First-principles data

1. InP (space group F-43m) doped with Sb to 1.2×10²¹ cm⁻³ (6.25% substitution of P), periodic array of neutral dopants, at the undoped r2SCAN+rVV10 lattice, site symmetry -43m: r2SCAN (remark: not checked against measurements) mean nearest-neighbour distance of antimony 2.738 Å, displacement Δr of Sb relative to the host lattice site 0.00 Å, average nearest-neighbor distance of the replaced atom in the undoped crystal 2.549 Å
2. CdTe (space group F-43m) doped with 4.5×10²⁰ cm⁻³ Sb occupying 3.12% of the Te sublattice, periodic array of neutral dopants, at the undoped r2SCAN+rVV10 lattice, site symmetry -43m: r2SCAN (remark: not checked against measurements) mean nearest-neighbour distance of antimony 2.746 Å, displacement Δr of Sb relative to the host lattice site 0.00 Å, average nearest-neighbor distance of the replaced atom in the undoped crystal 2.822 Å